DFT results

CsNa2H3 [Immm], Pb substituting for Na, 1 in 18 / mBEEF / total magnetization of the cell: 0.998 μ_B / maximum atom-resolved spin moment: 0.254 μ_B
Au$_{2}$ZrMg$_{3}$ [Pmc2$_{1}$] / mBEEF (remark: doubtful: it includes the strain energy of another functional's geometry) / formation energy: -0.59 eV per atom
In5N2PAs2 [Imm2], (100) surface, 3.9 Å film / DFT-PBEsol / γ$_{surf}$: 0.51 J/m²
delafossite silver indium oxide, In-site Fe (FeIn), 1 out of 7 / DFT-HSE06 (remark: doubtful: it includes the strain energy of another functional's geometry) / ΔE$_{sub}$: 1.58 eV
ZnHgMg$_{2}$S$_{4}$ [I-42m] / DFT-PBEsol / calculated band gap E$_{g}$: 1.69 eV
CuNiSr$_{2}$ [R3m] / DFT-HSE06 / electronic DOS in a window of about ±0.4 eV centered on the Fermi energy: 0.522 states/eV per atom
La3Pt7Ag2 [C2/m], neutral La vacancy (16-fold site), 36-atom cell / DFT-r2SCAN / mean outward displacement of first-shell atoms from the defect site: -0.096 angstrom / maximum host-atom displacement: 1.392 angstrom
Al$_{3}$Cr$_{2}$ [P4$_{1}$32], (001) facet, 12.9 Å thick film / DFT-r2SCAN (remark: doubtful) / calculated band gap E$_{g}$: 0.00 eV
CsBi2Br7 [P-1], Sn substituting for Bi (site 2 of 2), 1 in 8 / DFT-r2SCAN / calculated maximum gap around the Fermi energy: 1.775 eV / calculated E$_{LUMO}$ − E$_{HOMO}$: 0.408 eV
PtSnZr$_{2}$S$_{8}$ [P-3m1], Pt-site Rh (RhPt), 1 out of 4 / SevenNet-l3i5 (machine-learned potential) (remark: doubtful: it includes the strain energy of another functional's geometry) / ΔE$_{sub}$: -0.08 eV
Cu2AlBS4 [I-4], (100) surface, 7.6 Å film / DFT (LDA) / electron affinity χ: 4.53 eV
Al$_{5}$Rh$_{6}$Mn [Cmmm] / MACE-MPA-0 (machine-learned potential) / bulk modulus K: 201 GPa